Simulation summary

LDA predicts that a TiSi2-type TiGe2(0 0 1) slab (8.7 Å film) (remark: doubtful: it includes the strain energy of another functional's geometry) has a surface energy σ of 1.92 J/m2.

LAK predicts that orthorhombic Bi2S2Se [Immm] has a CBM effective mass of 0.20 m0.

r2SCAN gives monoclinic AuMnO3 [P21/m] (remark: not the ground state) an a-axis lattice constant of 4.479 Å, a lattice constant b of 5.906 Å, a cell length c of 4.932 Å, a ρ_calc of 7.695 g/cc, a mean distance to the closest neighbouring atom of 1.944 Å and a β angle of the conventional unit cell of 97.14 degrees.

rVV10 gives a 2D form of monoclinic At2Br [C2] (4 layers) a direction-averaged hole mass mh (harmonic mean) of 0.943 m0.

r²SCAN+SOC predicts that a tetragonal Nb2ZrN(1 0 0) slab [P4/nmm] (4.9 Å film) has a vacuum work function of 3.40 eV.

PBEsol predicts that Zr at the Ta position in rhombohedral TaTi7C4 [R3m] (1 in 4) has a density of states within about 0.4 eV of the Fermi energy of 0.548 states/eV per atom.

r2SCAN predicts that Ga at the Al position (site 4 of 4) in trigonal Al9CuMoW [P312] (1 in 27) has a density of states within about 0.4 eV of the Fermi energy of 0.455 states/eV per atom.

r²SCAN+SOC predicts that a monoclinic ZrHf2Sc3N6(0 1 0) slab [C2/m] (14.3 Å film) has a vacuum work function of 2.58 eV.

PBEsol predicts that Nb3Al2 [P4/mbm] (remark: without LO-TO splitting) has a top zone-centre optical mode of 476 cm⁻¹.

HSE06 gives a monoclinic PdFeSb4(0 0 1) slab [P21/c] (12.8 Å film) a density of states within about 0.2 eV of the Fermi energy of 0.364 states/eV per atom.

PET-OMAD-S+D3(BJ) (machine-learned potential) gives rhombohedral MgCs4AsP [R3m] a ΔEf of -0.38 eV per atom.

MACE-MPA-0 (machine-learned potential) gives Ni2VP3 [Pmc21] an atomic volume of 12.0 Å^3/atom.

PBEsol predicts that spinel CdIn2Se4 [Fd-3m] (remark: doubtful: the average over energy may be far from the value at the Fermi level itself, and can even change the other way) has a density of states within about 0.4 eV of the Fermi energy of 0.260 states/eV per atom.

HSE06 gives an orthorhombic GaNiY(0 1 0) slab [Pnma] (6.4 Å film) (remark: doubtful: it includes the strain energy of another functional's geometry) a surface energy σ of 1.48 J/m2.

HSE06 predicts that neutral antisite Ti on the Rh sublattice (site 2 of 3) in tetragonal Rh5Ti4Sc [P4/mmm] (40-atom cell, from the pure elements) (remark: doubtful: it includes the strain energy of another functional's geometry) has an E_form of 2.11 eV.

r2SCAN gives a monoclinic PbLi2O3(0 1 0) slab [C2/c] (13.9 Å film) an E_vac − E_VBM of 5.60 eV.